First-principles data

ωB97M-V/C-PCM//B3LYP-D4 predicts that the aqueous reaction of water with the SiGe model cluster Ge(SiH3)(OH)2-SiH3 that breaks the Ge–Si bond (4 additional explicit water molecules, pure water, associative mechanism) (remark: this method missed its lab check; in ωB97M-V/SMD it lies below a neighboring minimum, so is no barrier from that side) has a first transition-state Gibbs energy referenced to infinitely separated reactants (germanium–oxygen bond formation and 2 hydrogen transfers, 25 °C) of 90.0 kJ mol⁻¹.
PBE0-D3(BJ)/SMD//B3LYP-D4 predicts that the attack of aqueous H3PO4 that severs the Zn–O bond of Zn(OH)(H2O)2–OSn(OH)3 (a molecular model of indium, gallium, zinc or tin oxides such as IGZO or ITO) (1 M etchant, 3 more waters treated explicitly, bond from the metal to the incoming group forms first) (remark: this method missed its lab check; a structure keeps a stray imaginary mode; includes the metal's uptake of water; the metal may hold too few waters; forms with a further bridge, which can be much lower, were left out) has an activation free energy from the separated reactants to the first transition state (Zn–O bond formation) at 25 °C of -114.8 kJ mol⁻¹.
ωB97M-V/C-PCM//B3LYP-D4 gives aqueous-phase Si–Ge bond scission in the SiGe cluster model Si(GeH3)(OH)2-GeH3 by HF in the presence of HCl (extra explicit H2O: 3, etchant: 1 mol/L, preassociated, mechanism: associative) (remark: this method missed its lab check) a ΔG_TS1 referenced to the separate reactants (Si–F bond making and H transfer, T = 25 °C) of 52.6 kJ mol⁻¹, a ΔG(INT1, adduct) at 25 °C relative to separated reactants of 18.3 kJ mol⁻¹, a free energy of intermediate 2 (an adduct) with respect to the isolated reactants at 25 °C of 66.2 kJ mol⁻¹, a free energy of the third transition state (Si-Ge bond breaking) with respect to the isolated reactants at 25 °C of 85.7 kJ mol⁻¹ and a ΔG(INT3) vs. separated reactants (bond broken, new group on the center, 25 °C) of 68.9 kJ mol⁻¹.
ωB97M-V/C-PCM//B3LYP-D4 gives the aqueous cleavage of the Ge-N bond of GeF3-NH2 (a cluster model of the oxidised surface of a nitride of Ge) by F⁻ (3 further explicit waters, etchant at 1 mol/L, associative path) (remark: this method missed its lab check; no saddle was found, so a constrained structure stands in for it) an activation free energy from the separated reactants to the first transition state (Ge–O bond formation) at 25 °C of 28.7 kJ mol⁻¹.
LC-ωPBE-D3(BJ)/SMD//B3LYP-D4 gives splitting of Si(CH3)2(OH)–OSiH3 (a cluster mimicking low-k organosilica) at the Si–O bond by H2PO4⁻ under aqueous conditions (explicit solvation by 3 further H2O, 1 mol dm⁻³ etchant, by an associative mechanism) (remark: this method missed its lab check; in ωB97M-V/SMD it lies below a neighboring minimum, so is no barrier from that side) a ΔG_TS1 referenced to the separate reactants (Si–O bond making and H transfer, T = 25 °C) of 86.2 kJ mol⁻¹.
LC-ωPBE-D3(BJ)/SMD//B3LYP-D4 gives the aqueous cleavage of the Ge-Si bond of GeH2-Si on an edge of a ten-atom cage cut from silicon and capped with H, as on a (100) face, with Si elsewhere (a cluster model of SiGe) by OH⁻ (3 additional explicit water molecules, 1 M etchant, direct pathway without adduct formation) (remark: this method missed its lab check; no saddle was found, so a constrained structure stands in for it) a relative free energy of the first TS at 25 °C (Ge–O formation, Ge–Si rupture and H transfer, separated reactants taken as zero) of 124.5 kJ mol⁻¹.
DLPNO-CCSD(T)/CBS//B3LYP-D4 plus ωB97M-V/SMD solvation gives the cleavage of the Si–H bond in the silicon cluster model Si(SiH3)3–H by HF in aqueous solution (explicit solvation by 4 further H2O, 1 mol dm⁻³ etchant, by an associative mechanism) (remark: this method missed its lab check; the vibrations don't confirm a saddle) a first transition-state Gibbs energy referenced to infinitely separated reactants (silicon–fluorine bond formation and 2 hydrogen transfers, 25 °C) of 103.8 kJ mol⁻¹.
LC-ωPBE-D3(BJ)/SMD//B3LYP-D4 gives Zr–O bond breaking mediated by two HF in the ZrO2 model compound Zr(OH)3-OZr(OH)3 in water (1 M pre-complexed etchant, +3 explicit H2O, new metal-ligand bond forms first) (remark: this method missed its lab check; includes the metal's uptake of water; the metal may hold too few waters; forms with a further bridge, which can be much lower, were left out) an activation free energy from the separated reactants to the first transition state (Zr–F bond formation) at 25 °C of -64.2 kJ mol⁻¹, a Gibbs free energy of the second intermediate (bond intact, new non-water ligand on the metal) relative to the separated reactants at 25 °C of -136.8 kJ mol⁻¹, a ΔG‡ for Zr-F bond formation via TS3 measured from the separated reactants at 25 °C of -98.3 kJ mol⁻¹ and a third-intermediate free energy relative to infinitely separated reactants (non-water ligand added to the metal, bond still intact, T = 25 °C) of -179.9 kJ mol⁻¹.
PBE0-D3(BJ)/SMD//B3LYP-D4 gives the rupture of the Ga–O linkage of Ga(OH)2(H2O)–OSi(OH)3 (a molecular model of gallium silicate) on reaction with H3PO4 in water (1 M etchant, 3 more waters treated explicitly, bond from the metal to the incoming group forms first) (remark: this method missed its lab check; in ωB97M-V/SMD it lies below a neighboring minimum, so is no barrier from that side; includes the metal's uptake of water; the metal may hold too few waters; forms with a further bridge, which can be much lower, were left out) a ΔG_TS1 referenced to the separate reactants (Ga–O bond making and H transfer, T = 25 °C) of -11.0 kJ mol⁻¹ and a free energy of the H-transfer transition state TS3 relative to the isolated reactants at 25 °C of -31.0 kJ mol⁻¹.
LC-ωPBE-D3(BJ)/SMD//B3LYP-D4 gives the aqueous cleavage of the Ge-O bond of GeF3-OSiH3 (a cluster model of SiGe's oxide) by acid hydrolysis with H3O⁺ (3 further explicit waters, etchant at 1 mol/L, associative path) (remark: this method missed its lab check; no saddle was found, so a constrained structure stands in for it) a ΔG_TS1 referenced to the separate reactants (Ge–O bond making and H transfer, T = 25 °C) of 39.0 kJ mol⁻¹.
r2SCAN-D4/SMD//B3LYP-D4 gives the aqueous cleavage of the Si-As bond of SiF3-AsH2 (a cluster model of arsenic-doped silicon) by OH⁻ (3 further explicit waters, etchant at 1 mol/L, associative path) (remark: this method missed its lab check; no saddle was found, so a constrained structure stands in for it) a ΔG_TS1 referenced to the separate reactants (Si–O bond making and H transfer, T = 25 °C) of 39.0 kJ mol⁻¹.
r2SCAN-D4/SMD//B3LYP-D4 predicts that Si-C bond rupture in the SiF3-CF3 model cluster by HF2⁻(aq), representing a pristine or plasma-processed low-k film (explicit solvation by 3 further H2O, 1 mol dm⁻³ etchant, by an associative mechanism) (remark: this method missed its lab check; no saddle was found, so a constrained structure stands in for it) has an activation free energy from the separated reactants to the first transition state (Si–F bond formation) at 25 °C of 26.2 kJ mol⁻¹.
ωB97M-V/SMD//B3LYP-D4 gives the aqueous cleavage of the In-Sb bond of In(OH)2(H2O)-SbH2 (a cluster model of InSb) by HBr (3 further explicit waters, etchant at 1 mol/L, its parts already together, a path on which the metal first binds the new group) (remark: this method missed its lab check; the vibrations don't confirm a saddle; includes the metal's uptake of water; the metal may hold too few waters) an activation free energy from the separated reactants to the first transition state (In–Br bond formation) at 25 °C of -44.6 kJ mol⁻¹.
LC-ωPBE-D3(BJ)/SMD//B3LYP-D4 gives the aqueous cleavage of the Nb-O bond of NbO(OH)2-ONbO(OH)2 (a cluster model of Nb2O5) by HCl (3 further explicit waters, etchant at 1 mol/L, its parts already together, a path on which the metal first binds the new group) (remark: this method missed its lab check; includes the metal's uptake of water; the metal may hold too few waters; forms with a further bridge, which can be much lower, were left out) an activation free energy from the separated reactants to the first transition state (Nb–Cl bond formation) at 25 °C of -25.1 kJ mol⁻¹, a ΔG(INT) relative to isolated reactants (bond unbroken, new metal-bound group other than H₂O, T = 25 °C) of -49.0 kJ mol⁻¹, a Gibbs free energy change ΔG on going from the separated reactants to the second TS (Nb–O scission) at 25 °C of -15.1 kJ mol⁻¹ and a relative free energy of the product complex (PC) at 25 °C, with the sum of the isolated reactants set to zero of -28.3 kJ mol⁻¹.
ωB97M-V/SMD//B3LYP-D4 gives In-P bond oxidation in an aqueous medium with Br2 as the oxidizing agent (InP represented by an In(OH)2(H2O)-PH2 cluster) (explicit solvation by 3 extra waters, 1 molar etchant, oxidation in more than one elementary step) (remark: this method missed its lab check; no saddle was found, so a constrained structure stands in for it; includes the metal's uptake of water; the metal may hold too few waters) a Gibbs free energy of the 1st TS referenced to reactants at infinite separation, P–Br forming and Br–Br cleaving, T = 25 °C of 10.2 kJ mol⁻¹.
ωB97M-V/SMD//B3LYP-D4 predicts that the aqueous reaction of H2SO5 with GeH(GeH3)(OH)-GeH3 (a model cluster for germanium) that oxidizes the Ge–Ge bond (+3 explicit H2O, [preassociated etchant] = 1 M, stepwise oxidation) (remark: this method missed its lab check; no saddle was found, so a constrained structure stands in for it) has an activation free energy from the separated reactants to the first transition state (Ge–O bond formation) at 25 °C of 20.8 kJ mol⁻¹.